crystal, symmetry, functional, stiffness coefficient c11 [GPa], stiffness coefficient c12 [GPa], stiffness coefficient c13 [GPa], stiffness coefficient c22 [GPa], stiffness coefficient c23 [GPa], stiffness coefficient c33 [GPa]
La3AsN, C2/m, r2SCAN+rVV10, 91.5, 36.5, 35.2, 110, 32.4, 70.1